Simulation summary

Mg2CdZn3O6 [Cm], uniaxial [001] strain of -1.5% | r2SCAN | static dielectric constant: 8.0
t-HfO2, (001) in-plane biaxial strain of -0.5% | PBEsol | static dielectric constant: 51.5 [experiment: unstrained HfO2 (phase not stated): static permittivity 25 (bulk value)]
cristobalite-type BPO4 [I-4], -1% uniaxial strain along [110] | PBE | static dielectric constant: 4.9
SnSi4C5 [I-4m2] | PBE (remark: doubtful) | static dielectric constant: 11.2
W3MoS8 [P-6m2] | PBE+D3(BJ) | static dielectric constant: 12.0
sinoite (Si2N2O), (100) in-plane biaxial strain of -1% | PBEsol | static dielectric constant: 6.2 [experiment: unstrained Si2N2O (orthorhombic, Cmc21): static permittivity 6.1 (ceramic, sintered with Li2O additive)]
LiPO3 [R3m] | PBE+D3(BJ) | static dielectric constant: 4.1
rocksalt KCl | PBEsol | static dielectric constant: 5.2 [experiment: static permittivity 4.8 (NaCl structure, 294 K, at 1 MHz)]
Sr2SnTiO6 [I4/m] | PBEsol | static dielectric constant: 30.8
wurtzite MgTe, (0001) in-plane biaxial strain of -0.5% | PBE | static dielectric constant: 8.0 [experiment: unstrained MgTe (β, wurtzite, P63mc): static permittivity 6.1]
Ge3TiO8 [P2/m] | PBEsol | static dielectric constant: 37.7
CaCrO4 [I41/amd], +0.75% biaxial strain in the (001) plane | PBE | static dielectric constant: 9.0